Calculations on the reaction Cl* + H* → HCl(g) (recombinative desorption) at the two atoms of one dimer (Si-Cl and Si-H) on otherwise H-covered silicon(001)-2×1, strained by −1.5% in-plane (cell cross-section 2.29 nm² parallel to the surface) with RPBE//r2SCAN+rVV10 (remark: r2SCAN+rVV10 missed its lab check on barriers; the saddle may be that of another motion) yield an activation barrier of 2.52 eV, a reverse barrier (from the adsorbed products) of 0.00 eV and an overall barrier (largest rise from any state to a later one, desorption included) of 2.52 eV.